At the RPBE//r2SCAN+rVV10 level, the etch step (*N)2TiF2 + HF(g) + H2O(g) → (*N)TiF3 + *NH + H2O(g) (HF breaking the Ti-N back bond, with H2O as the proton's relay; once the site has reacted with 1 HF; Ti in place of the reacting Si atom; the site also has a dative bond to *NH2) on (0001) surface of β-Si₃N₄ with 6.0 NH₂ nm⁻² and 6.0 NH nm⁻² (1.50 nm² slab cell) (remark: not checked against measurements; a better way to the gas may need less) shows a desorption energy of the gaseous reaction product of 0.20 eV.

According to HSE06-D3(BJ)//r2SCAN+rVV10 with a ωB97M-V cluster correction, the etch step (*O)SiF3 + CHF3(g) → *OCHF2 + SiF4(g) (CHF3 breaking the last Si-O back bond; once the site has reacted with 2 HF) on a-SiO₂ with a surface fluorine concentration of 4.1 at./nm² (at the silicon atom originally bound to fluorine at 1.56, 1.57 and 1.57 Å and to oxygen at 1.60 Å, with the 1.60 Å bond being cleaved, 1.45 nm² slab model) (remark: not checked against measurements; a better way to the gas may need less; one patch of a glass that a learned potential made; one site of one small amorphous model; the surface is metastable, as it has a lower form) has an energy required to desorb the volatile reaction product of 0.27 eV.

At the RPBE//r2SCAN+rVV10 level, the ligand transfer F* + SiHCl3 → Cl* + SiHFCl2, which hands Cl to a top Zn atom (originally bonded to 4 F and 1 O) on fluorinated wurtzite ZnO(10-10), with 11.9 F per nm² (1.34 nm² cell) (remark: not checked against measurements; includes a rearrangement after desorption; the by-product is still bonded; the ligand ends on another atom; the surface is metastable, as it has a lower form) shows a desorption energy of the gaseous reaction product of -2.69 eV.

According to r2SCAN+rVV10, the etch step (*Si)SiF3 + Br(g) → *Si• + SiBrF3(g) (Br• breaking the last Si-Si back bond; once the site has reacted with 2 F2) on mono-F-terminated Si(111), one F per top-layer Si (1.15 nm² slab cell) (remark: not checked against measurements; an adsorbed atom starts beneath the surface) has a desorption energy of the gaseous reaction product of 0.41 eV.

At the RPBE//r2SCAN+rVV10 level, the ligand transfer F* + TiCl4 → Cl* + TiFCl3, which hands Cl to a top Hf atom (originally bonded to 5 F and 3 O; already with 2 Cl in place of as many F; already 2.8 Å from its original site) on F-covered monoclinic HfO₂(1̄11), 18.3 F atoms/nm² (1.31 nm² slab cell) (remark: not checked against measurements; includes a rearrangement after desorption; the starting surface has a lower form; the surface is metastable, as it has a lower form) shows a desorption energy of the gaseous reaction product of -1.68 eV.